free-standing (100) slab of polar orthorhombic (Pca21) ZrO2 with 6 cation layers, top and bottom surfaces each with 1 adsorbed HCl per 26 Å² cell, polar direction c | LDA on r2SCAN+rVV10 geometries (remark: not checked against measurements; the bare film is only metastable) | E_ads per HCl on the clean slab (negative if exothermic): -2.079 eV